Task: estimate the r2SCAN result for CGaTi2 MAX phase.
Answer: highest vibration at Γ, without the longitudinal shift 647 cm⁻¹